Simulation summary

## SiO2(101) (α-cristobalite, 4.9 single silanols/nm²), reaction O-SnI3* + H2O → O-SnI2(OH)* + HI (co-reactant's ligand exchange; following O-H* + SnI4 → O-SnI3* + HI; the grafted Sn is bonded to one O of the surface), calculated in a cell of 1.63 square nanometers
transition-state theory on HSE06-D3(BJ)//r2SCAN+rVV10 results
remark: r2SCAN+rVV10 missed its lab check on barriers; the products lie above the transition state; the saddle may be that of another motion
base-10 log of the elementary-step rate constant, in s⁻¹, from the adsorbed initial state at 300 °C: 2.5
base-10 log of the elementary-step rate constant, in s⁻¹, from the adsorbed initial state at 400 °C: 3.9

## Si0.5Ge0.5(100)-(2×1), with one Cl on each dimer atom, etch step (*Si)GeCl3 → *SiCl + GeCl2(g) (GeCl2 leaving; once the site has reacted with 2 Cl2), at the Ge that starts bonded to Cl at 2.18, Cl at 2.18, Cl at 2.20, Cl at 2.77 and Si at 2.53 Å, whose 2.18 Å bond breaks, whose 2.53 Å bond breaks, 1.22 nm² cell
transition-state theory on rev-vdW-DF2//r2SCAN+rVV10 results
remark: r2SCAN+rVV10 missed its lab check on barriers; a lower path may exist; includes the strain of a crowded layer; one random arrangement of the alloy
decadic logarithm of the rate coefficient in s⁻¹ for passage over the barrier at 25 °C: 8.3
decadic logarithm of the rate coefficient in s⁻¹ for passage over the barrier at 250 °C: 10.3
decadic logarithm of the rate coefficient in s⁻¹ for passage over the barrier at 600 °C: 11.4

## bare Ge(100), with buckled dimers (p(2×2)), reaction ZnEt* → Zn* + Et* (further dissociation; following ZnEt2 → ZnEt* + Et*; the grafted Zn is bonded to one Ge of the surface), cell cross-section 1.28 nm² parallel to the surface
transition-state theory on HSE06-D3(BJ)//r2SCAN+rVV10 results
remark: not checked against measurements
common logarithm of the reaction rate constant over the barrier (s⁻¹) at T = 100 °C: 5.6
common logarithm of the reaction rate constant over the barrier (s⁻¹) at T = 200 °C: 7.0
common logarithm of the reaction rate constant over the barrier (s⁻¹) at T = 300 °C: 7.9
common logarithm of the reaction rate constant over the barrier (s⁻¹) at T = 400 °C: 8.5

## hydroxylated monoclinic HfO2(-111), with 2.3 terminal OH and 2.3 bridging OH per nm², reaction OH* + tBuOH → OtBu* + H2O (surface group's replacement), 1.31 nm² cell
transition-state theory on RPBE//r2SCAN+rVV10 results
remark: not checked against measurements; a lower path may exist; the barrier may be largely the molecule's release from another site; the products lie above the transition state
base-10 log of the elementary-step rate constant, in s⁻¹, from the adsorbed initial state at 100 °C: 8.2
base-10 log of the elementary-step rate constant, in s⁻¹, from the adsorbed initial state at 200 °C: 9.3
base-10 log of the elementary-step rate constant, in s⁻¹, from the adsorbed initial state at 300 °C: 10.0

## β-Si3N4(0001) with 6.0 NH2 and 6.0 NH per nm², reaction N-SiH2(NEt2)* + NH3 + NH3 → N-SiH2(NH2)* + HNEt2 + NH3 (co-reactant's ligand exchange; following N-H* + SiH2(NEt2)2 → N-SiH2(NEt2)* + HNEt2; the grafted Si is bonded to one NH of the surface), 1.50 nm² cell
transition-state theory on HSE06-D3(BJ)//r2SCAN+rVV10 with a ωB97M-V cluster correction results
remark: r2SCAN+rVV10 missed its lab check on barriers
base-10 log of the elementary-step rate constant, in s⁻¹, from the adsorbed initial state at 100 °C: -9.6
base-10 log of the elementary-step rate constant, in s⁻¹, from the adsorbed initial state at 200 °C: -5.9
base-10 log of the elementary-step rate constant, in s⁻¹, from the adsorbed initial state at 300 °C: -3.5
base-10 log of the elementary-step rate constant, in s⁻¹, from the adsorbed initial state at 400 °C: -1.8

## Si(111) surface with all other surface sites capped by H, reaction Si3H8(g) → Si2H5* + SiH3* (dissociative adsorption) at two neighbouring top atoms (bare Si and bare Si), cell cross-section 1.15 nm² parallel to the surface
transition-state theory on r2SCAN+rVV10 results
remark: this method missed its lab check on barriers; a lower path may exist
log10[k(800 °C)/s⁻¹], starting from the adsorbed state: 10.2
log10[k(1000 °C)/s⁻¹], starting from the adsorbed state: 10.6

## (0001)-oriented α-Al2O3 with a hydroxylated surface, 15.3 bridge-bonded OH per nm², reaction O-H* + Co(iPr-amd)2 → O-Co(iPr-amd)* + HiPr-amd (first ligand exchange; iPr-amd = N,N'-diisopropylacetamidinato), cell cross-section 1.37 nm² parallel to the surface
transition-state theory on r2SCAN+rVV10 results
remark: this method missed its lab check on barriers; crowded by its periodic images; the products lie above the transition state
log10[k(100 °C)/s⁻¹], starting from the adsorbed state: 8.3
log10[k(200 °C)/s⁻¹], starting from the adsorbed state: 9.2
log10[k(300 °C)/s⁻¹], starting from the adsorbed state: 9.9
log10[k(400 °C)/s⁻¹], starting from the adsorbed state: 10.3